First-principles data

Within r2SCAN meta-GGA, orthorhombic Cu2MnGeS4 [Pmn21, orthorhombic] (T = 300 K) is found to have a lattice thermal conductivity (a) of 5.8 W/(m K), a lattice thermal conductivity (b) of 5.1 W/(m K) and a lattice thermal conductivity (c) of 6.1 W/(m K).